## Hf(N(CH3)2)4 + CH3 → Hf(CH3NCH2)(N(CH3)2)3 + CH4 in the gas phase
transition-state theory with Eckart tunneling on ωB97M-V//ωB97X-D3(BJ) results
remark: not checked against measurements
log10 of the per-collision reaction probability at 100 °C in the high-pressure limit: -7.8
log10 of the per-collision reaction probability at 200 °C in the high-pressure limit: -7.1
log10 of the per-collision reaction probability at 300 °C in the high-pressure limit: -6.5
log10 of the per-collision reaction probability at 400 °C in the high-pressure limit: -6.0

## MoCl3F2 + HF → MoCl2F3 + HCl (gas-phase protonolysis)
transition-state theory with Eckart tunneling on ωB97M-V//ωB97X-D3(BJ) results
remark: this method missed its lab check on rates; overstated, as the saddle lies below the reactants
log10 of the per-collision reaction probability at 100 °C in the high-pressure limit: -3.3
log10 of the per-collision reaction probability at 200 °C in the high-pressure limit: -3.5
log10 of the per-collision reaction probability at 300 °C in the high-pressure limit: -3.6
log10 of the per-collision reaction probability at 400 °C in the high-pressure limit: -3.6